DFT results

In experiments on ZrSiO4 (zircon, I41/amd), the density is 4670 kg/m³, or 4.67 g/cm³. ZrSiO4 [I-4m2] was studied in PBE, where its lattice parameter along the a axis equals 3.753 angstrom, its c equals 9.958 angstrom, its D$_{calc}$ equals 4.340 g/cm^3, its average nearest-neighbor distance ⟨d$_{NN}$⟩ equals 1.845 angstrom and its smallest interatomic separation equals 1.752 angstrom.
GeSiN2O [Cm] was studied in PBEsol, where its lattice parameter along the a axis equals 5.649 angstrom, its b-axis length equals 9.142 angstrom, its c equals 5.007 angstrom and its interaxial angle β in the conventional cell equals 90.51 degrees.
TiMo [Cmmm] was studied in PBE, where its lattice parameter along the a axis equals 3.174 angstrom, its b-axis length equals 4.668 angstrom, its c equals 4.303 angstrom, its D$_{calc}$ equals 7.490 g/cm^3, its average nearest-neighbor distance ⟨d$_{NN}$⟩ equals 2.674 angstrom and its smallest interatomic separation equals 2.674 angstrom.
Within r2SCAN, MgCdZnO$_3$ [Cm] is found to have a lattice parameter along the a axis of 12.30 angstrom, a b-axis length of 3.344 angstrom, a c of 7.886 angstrom, a D$_{calc}$ of 5.263 g/cm^3, an average nearest-neighbor distance ⟨d$_{NN}$⟩ of 2.003 angstrom and an interaxial angle β in the conventional cell of 103.4 degrees.